DFT results

Ga substituting for Ge (site 2 of 2) in GeSi7 in Pm (1 in 4) was studied in GFN1-xTB (tight binding), where its calculated gap between filled and empty levels equals 0.000 eV.
Within LDA, ordered Co₂Si₀.₅Ge₀.₅ (010) in P2₁/m (7.4 Å thick layer) is found to have a density of states within about 0.2 eV of the Fermi level of 1.175 states/eV per atom, a spin polarisation near the Fermi level of -44.94 % and a largest spin moment on one atom of 1.169 μB.
The point defect Na_Te⁰ in antifluorite Na₂Te (Te-rich case, periodic cell with 24 atoms) was studied in PBEsol, where its formation energy equals 5.7 eV.
wurtzite GeC in P63mc was studied in PBEsol, where its highest zone-centre vibration of the computed cell equals 755.6 cm⁻¹.